Formula; Symmetry; System; Functional; Emission width at 300 K (electron capture at charge -1) [eV]
InNbO4; P2/c; In_Nb center; r2SCAN with HSE06 band edges; 0.60